{"formula": "adsorbate-free Si(001)-(2×1)", "case": "reaction H2Se(g) → SeH* + H* (dissociative adsorption) at neighbouring atoms of two dimers in one row (bare Si and bare Si), 2.36 nm² simulation cell", "xc": "r2SCAN+rVV10", "remark": "not checked against measurements; a state with two lone dangling bonds may have a lower, spin-polarized form", "reaction energy (from the separated reactants to the product) [eV]": -2.64}
{"formula": "bare ruthenium(0001)", "case": "reaction Ru(tmm)(CO)3 → C7H5O3Ru* + H* (by C-H scission; Ru(tmm)(CO)3 = tricarbonyl(trimethylenemethane)ruthenium) at a full inhibitor layer of 1,3-dimethylimidazol-2-ylidene (bound by IMe → C5H7N2* + ½ H2; 3.8 per nm²), less one molecule per cell,, 1.57 nm² periodic slab model", "xc": "r2SCAN+rVV10", "remark": "not checked against measurements", "reaction energy (from the separated reactants to the adsorbed products) [eV]": -1.03}
{"formula": "reaction MoCpN(CO)2* → MoCp(CO)2* + N* on Mo(110)", "xc": "r2SCAN+rVV10//rev-vdW-DF2", "remark": "this method puts whole depositions too far uphill", "reaction energy (each species adsorbed separately) [eV]": 0.23}
{"formula": "α-cristobalite SiO2(101) with 4.9 single silanols per nm²", "case": "reaction O-SiMe2(NMe2)* + O → O-SiMe2(NMeCH2)* + OH (hydrogen abstraction by a radical; following O-H* + SiMe2(NMe2)2 → O-SiMe2(NMe2)* + HNMe2; the grafted Si is bonded to one O of the surface), 1.63 nm² cell", "xc": "ωB97M-V//r2SCAN+rVV10", "remark": "not checked against measurements", "reaction energy (from the separated reactants to the separated products) [eV]": -0.36}
{"formula": "bare (110) face of NiAl", "case": "reaction RuCp2 → C10H9Ru* + H* (by C-H scission; RuCp2 = bis(cyclopentadienyl)ruthenium), 0.92 nm² periodic slab model", "xc": "r2SCAN+rVV10", "remark": "not checked against measurements", "reaction energy (from the separated reactants to the adsorbed products, with the surface annealed) [eV]": -0.63}
{"formula": "*CCH2CH2C → *CCH2CHC + *H over Ir(211)", "xc": "RPBE//rev-vdW-DF2", "remark": "not checked against measurements", "reaction energy (each species adsorbed separately) [eV]": -0.04}
{"formula": "the reaction Mo((CH3)3CNH2)((CH3)3CN)N* → Mo((CH3)3CN)N* + (CH3)3CNH2* on Mo/N-terminated β-Mo2N(001)", "xc": "optB88-vdW//rev-vdW-DF2", "remark": "this method puts whole depositions too far uphill; the program warned about an electronic state", "reaction energy (each species adsorbed separately) [eV]": 0.03}
{"formula": "the reaction Rh(CH2CHCH2)3* + H* → Rh(CH2CHCH2)2* + CH3CHCH2* on Rh(111)", "xc": "r2SCAN+rVV10//rev-vdW-DF2", "remark": "this method puts whole depositions too far uphill; the slab's lower magnetic state isn't used", "reaction energy (each species adsorbed separately) [eV]": -2.34}
{"formula": "bare tungsten(110)", "case": "reaction Ti(NMe2)4 → C8H23N4Ti* + H* (by C-H scission; Ti(NMe2)4 = tetrakis(dimethylamido)titanium), 1.13 nm² periodic slab model", "xc": "r2SCAN+rVV10", "remark": "not checked against measurements", "reaction energy (from the separated reactants to the adsorbed products) [eV]": -4.87}
{"formula": "hydroxylated bixbyite In2O3(111) surface with a bridging OH density of 3.4 nm⁻²", "case": "reaction O-InMe2* + O → O-InMe(CH2)* + OH (hydrogen abstraction by a radical; following O-H* + InMe3 → O-InMe2* + CH4; the grafted In is bonded to one O and one OH of the surface), 1.78 nm² simulation cell", "xc": "ωB97M-V//r2SCAN+rVV10", "remark": "not checked against measurements", "reaction energy (from the separated reactants to the separated products) [eV]": 0.01}
{"formula": "CH* → C* + H* on Ni(111)", "xc": "r2SCAN+rVV10//rev-vdW-DF2", "remark": "not checked against measurements", "reaction energy (each species adsorbed separately) [eV]": 0.42}